Computed values

PBEsol ΔSCF on r2SCAN+rVV10 geometries run on bare NiAl(110) surface, surface Al atom (bonded to 6 Ni and 4 Al, and to N and Si of the adsorbate; level with the adsorbate-free surface's top heavy atom) beside reacted trisilylamine (split into H7NSi3 (on Al and Ni) and 2 × H (on Ni)), θ = 1.08 nm⁻² (remark: its lab check passed, but had no case like this; other products may be lower) finished: aluminum 2p3/2 core-electron binding energy shift (ΔCEBE) from the same level in the substrate = 0.57 eV
r2SCAN ΔSCF on r2SCAN+rVV10 geometries run on α-Al2O3 (0001) (hydroxylated, bridging OH: 15.3 nm⁻²), Al atom (bonded to 3 C, and to O of the surface) of intact adsorbed AlEt3, θ = 0.73 nm⁻² (remark: not checked against measurements) finished: Al 2p3/2 core-level shift relative to Al bonded to 3 C in gas-phase AlEt3 = -2.27 eV, initial-state part of the Al 2p3/2 shift (relative to Al bonded to 3 C in gaseous AlEt3) = -1.24 eV, final-state (screening) part of the Al 2p3/2 shift (relative to Al bonded to 3 C in gaseous AlEt3) = -1.03 eV
HSE06 ΔSCF on r2SCAN+rVV10 geometries run on bare AlN(10-10) surface, surface Al atom (bonded to 3 N, and to O of the adsorbate; level with the adsorbate-free surface's top heavy atom) beside intact adsorbed HCOOH, θ = 1.08 nm⁻² (remark: its lab check passed, but had no case like this; at best metastable, as a reacted form is lower) finished: aluminum 2p3/2 core-electron binding energy shift (ΔCEBE) from the same level in the substrate = 0.57 eV
RPBE ΔSCF on r2SCAN+rVV10 geometries run on gaseous methylaluminium (AlMe), Al atom (bonded to C), isolated molecule (remark: its lab check passed, but lacked some of these elements) finished: ΔBE(Al 2p3/2) vs. gas-phase AlCl3 (reference Al bonded to 3 Cl) = -1.59 eV